Simulation summary

Al$_2$B$_2$N$_3$As in No. 25, at p = 8 GPa by mBJ → harmonic mean of the directional hole effective masses 0.566 m_e
SnGeO4 in P321 by PBEsol → harmonic mean of the directional hole effective masses 1.658 m_e
tetragonal GeS2 in I-42d, -1.5% biaxial strain in the (110) plane by PBE+D3(BJ) → harmonic mean of the directional hole effective masses 0.570 m_e, elastic strain energy 1.752 meV atom⁻¹, average in-plane stress (tensile positive) -0.808 GPa
Ti$_3$SrBa$_2$O$_9$ in No. 25, under +1.5% shear between [100] and [001] by PBE (remark: doubtful: the cells may differ in a second way, such as a distortion that only some of them made, so their differences needn't come from the stated change) → harmonic mean of the directional hole effective masses 1.282 m_e, elastic strain energy 0.168 meV atom⁻¹, τ 0.953 GPa
Li$_3$SbO$_4$ in No. 31 by r²SCAN → harmonic mean of the directional hole effective masses 1.273 m_e
SnSi5Ge6 in Pmm2 by LDA (remark: doubtful: the gap is so narrow that the bands may be inverted) → harmonic mean of the directional hole effective masses 0.162 m_e
Zn$_2$Ca$_3$SrN$_4$ in No. 38 by PBE+D3(BJ) → harmonic mean of the directional hole effective masses 0.767 m_e
ZnBeSeTe in No. 156, -3% isotropic strain within the (0001) plane by RPBE → harmonic mean of the directional hole effective masses 0.300 m_e
berlinite (AlPO$_4$) in No. 154 by rSCAN (remark: doubtful) → harmonic mean of the directional hole effective masses 3.821 m_e
InGa4P5 in R3m, at 1.5 GPa by PBEsol → harmonic mean of the directional hole effective masses 0.260 m_e
β-BiI, (001) plane strained biaxially by +4.5%, remaining dimensions unchanged by PBE+D3(BJ) (remark: doubtful) → harmonic mean of the directional hole effective masses 0.690 m_e
4H-GeC in No. 186, -1% isotropic strain within the (0001) plane by LDA+SOC → harmonic mean of the directional hole effective masses 0.472 m_e
LiCsClI in No. 160 by PBE (remark: doubtful) → harmonic mean of the directional hole effective masses 1.136 m_e
Zn$_4$Mg$_4$S$_5$Se$_3$ in No. 160 by PBE → harmonic mean of the directional hole effective masses 0.435 m_e
W$_2$SeTe$_3$ in No. 187, ordered, space group P3m1, 0% unlike pairs by GLLB-SC → harmonic mean of the directional hole effective masses 0.586 m_e
Rb4RhAuC4 in P-3m1 by optB88-vdW (remark: doubtful) → harmonic mean of the directional hole effective masses 1.571 m_e